Task: estimate the HISS result for CaAu₆Zn₆ (space group P6/mmm, #191).
Answer: electronic density of states near the Fermi level (within about 0.4 eV) 0.288 states/eV per atom

Task: estimate the HSE03 result for NbNi₂(101̄0) surface (space group P6₃/mmc, #194) (8.2 Å thick film).
Answer: calculated E_gap 0.0 eV

Task: estimate the DFT-PBEsol result for neutral Ge on the Ag site (10-fold site) in Ag₅Ge₂O₆ (space group P3̄1m, #162) (39-atom cell, chemical potentials of the pure elements).
Answer: E_f -0.6 eV

Q: What does HSEsol give for Sc₄PdNi₂Zn(101̄0) surface (space group R3̄m, #166) (6.5 Å thick film)?
A: The electronic density of states near the Fermi level (within about 0.2 eV) is 0.565 states/eV per atom.